1. Pr4O4Se3 (No. 38): DFT-r2SCAN (remark: signs depend on the cell's orientation) d31 (SHG) -40.9 pm/V, d33 (SHG) -2.38 pm/V, d32 (SHG) -0.02 pm/V
2. CsCl-type CdO: DFT-r2SCAN (remark: has imaginary modes) most negative vibrational frequency of the lattice -245 cm^-1
3. Y2Cu2O2SeS (P4mm), holes: r2SCAN + spin-orbit coupling Seebeck coefficient S at T = 300 K and doping concentration 1e+18 cm⁻³ 599 μV/K, Seebeck coefficient S at T = 300 K and doping concentration 1e+19 cm⁻³ 404 μV/K, Seebeck coefficient S at T = 300 K and doping concentration 1e+20 cm⁻³ 222 μV/K, Seebeck coefficient S at T = 300 K and doping concentration 1e+21 cm⁻³ 80 μV/K
4. YBiO3 (R3c): DFT-r2SCAN temperature derivative of thermal pressure in the a direction at 300 K 0.05 MPa/K, temperature derivative of thermal pressure in the b direction at 300 K 0.05 MPa/K, ∂P_c/∂T at constant strain at 300 K 0.50 MPa/K
5. gold chromium selenide AuCr2Se4 (No. 227), at 300 K: DFT-r2SCAN (remark: metallic, and in good metals electrons carry most of the heat; the lattice part leaves out scattering by electrons, so may be too high) phononic part of the thermal conductivity 3.5 W/m-K, isotopically pure lattice thermal conductivity 3.5 W/m-K, lattice thermal conductivity at a crystallite size of 100 nm 2.0 W/m-K, phonon thermal diffusivity D_ph 1.9 mm²/s, C_V 1.82 MJ/(m³ K), heat-capacity-weighted anharmonic linewidth (% of frequency) 1.7
6. Cd2Sn2SbAs3 (No. 5), electron transport: HSE06 + spin-orbit coupling peak τ-scaled power factor σS²/τ at 300 K 0.47 ×10¹⁰ W/(m K² s), peak τ-scaled power factor σS²/τ at 600 K 1.6 ×10¹⁰ W/(m K² s), peak τ-scaled power factor σS²/τ at 900 K 4.2 ×10¹⁰ W/(m K² s)
7. Bi2B8O15 (No. 2): DFT-r2SCAN frequency of the strongest IR mode 1259 cm^-1, highest infrared intensity among the vibrational modes 3481 km/mol, ΣI_IR 26189 km/mol, highest longitudinal-optic (LO) polar mode frequency 1558 cm^-1
8. Sr2GeO4 (No. 70): DFT-r2SCAN rms vibrational amplitude of O in the a direction at 298 K 0.103 angstrom, RMS atomic displacement (O, b axis, 298 K) 0.106 angstrom, r.m.s. amplitude of thermal vibration of O along the c-axis at T = 298 K 0.100 angstrom
9. SiTeS (No. 14), at 300 K: r2SCAN+rVV10 κ_L along a 1.0 W/m-K, lattice thermal conductivity along the b axis 1.7 W/m-K, c-axis lattice thermal conductivity 3.2 W/m-K
10. Ba2AsP (No. 8): r2SCAN+rVV10 rms vibrational amplitude of Ba in the a direction at 298 K 0.110 angstrom, RMS atomic displacement (Ba, b axis, 298 K) 0.115 angstrom, r.m.s. amplitude of thermal vibration of Ba along the c-axis at T = 298 K 0.113 angstrom, rms vibrational amplitude of As in the a direction at 298 K 0.104 angstrom, RMS atomic displacement (As, b axis, 298 K) 0.113 angstrom, r.m.s. amplitude of thermal vibration of As along the c-axis at T = 298 K 0.119 angstrom
11. calcium palladium titanium oxide CaPd3Ti4O12 (No. 204): r2SCAN + spin-orbit coupling (remark: The undoped crystal's own electrons and holes change the coefficient by 10 μV/K or more up to 10¹⁹ per cm³ at 600 K and up to 10²⁰ at 900 K, and the second set's often at heavier doping and lower temperature too. Those values, of which some even have their sign reversed, hang on the gap, and on giving electrons and holes the same relaxation time. r2SCAN usually makes a gap too narrow. HSE06 gives these bands a gap of 2.12 eV; The holes are so heavy that they may hop rather than move in bands, which the calculation assumes) intrinsic conductivity normalised by the relaxation time τ at 600 K 0.011 ×10¹⁸ per Ω m s, intrinsic conductivity normalised by the relaxation time τ at 900 K 0.23 ×10¹⁸ per Ω m s
12. famatinite Cu3SbS4 (I-42m), holes: HSE06 + spin-orbit coupling Seebeck coefficient S at T = 900 K and doping concentration 1e+18 cm⁻³ 20 μV/K, Seebeck coefficient S at T = 900 K and doping concentration 1e+19 cm⁻³ 179 μV/K, Seebeck coefficient S at T = 900 K and doping concentration 1e+20 cm⁻³ 309 μV/K, Seebeck coefficient S at T = 900 K and doping concentration 1e+21 cm⁻³ 142 μV/K
13. ZrAgSn2 intermetallic (No. 129): PBEsol + spin-orbit coupling Drude plasma frequency in the a direction 4.1 eV, ħω_p,c 3.4 eV
14. yttrium bismuth sulfide Y3BiS6 (No. 148), at 600 K: r2SCAN+rVV10 lattice thermal conductivity κ_L of an individual 100 nm crystallite along the a axis 1.2 W/m-K, lattice thermal conductivity κ_L of an individual 100 nm crystallite along the b axis 1.2 W/m-K, lattice thermal conductivity along the c axis within a single 100 nm grain 1.2 W/m-K
15. half-Heusler ThPtSn: DFT-r2SCAN (remark: signs depend on the cell's orientation) electro-optic tensor element r41 1.37 pm/V
16. L12 ScAl3: DFT-r2SCAN Drude plasma energy 5.9 eV, rms Fermi velocity 0.89 ×10⁶ m/s, logarithmic average phonon frequency ω_log 30 meV, Allen–Dynes root-mean-square phonon frequency ω_2 32 meV, λ⟨ω²⟩ 210 meV², median phonon energy weighted by α²F(ω)/ω 32 meV